Calculated properties

EAM (force field) gives Co5PtCu [I4mm] an elastic stiffness constant C44 of 95.88 GPa, a Hill-averaged Poisson ratio of 0.353, a polycrystalline longitudinal elastic wave velocity v_l of 4.679 km/s, a transverse sound velocity v_t of the polycrystalline aggregate of 2.230 km/s and a Debye temperature from elastic wave velocities of 328.6 K.
PET-MAD-S 1.6 (machine-learned potential) predicts that Pd3Pb4 [R-3m] has an elastic stiffness constant C44 of 26.28 GPa, a Hill-averaged Poisson ratio of 0.386, a polycrystalline longitudinal elastic wave velocity v_l of 2.900 km/s, a transverse sound velocity v_t of the polycrystalline aggregate of 1.248 km/s and a Debye temperature from elastic wave velocities of 146.2 K.
PET-OMat-S (machine-learned potential) predicts that Mo8Co [I4/mmm, tetragonal] has an elastic stiffness constant C44 of 73.13 GPa, a Hill-averaged Poisson ratio of 0.344, a polycrystalline longitudinal elastic wave velocity v_l of 5.825 km/s, a transverse sound velocity v_t of the polycrystalline aggregate of 2.839 km/s and a Debye temperature from elastic wave velocities of 382.4 K.
r2SCAN meta-GGA gives NiAlPb [F-43m] an elastic stiffness constant C44 of 35.44 GPa, a Hill-averaged Poisson ratio of 0.317, a polycrystalline longitudinal elastic wave velocity v_l of 4.039 km/s, a transverse sound velocity v_t of the polycrystalline aggregate of 2.090 km/s and a Debye temperature from elastic wave velocities of 263.9 K.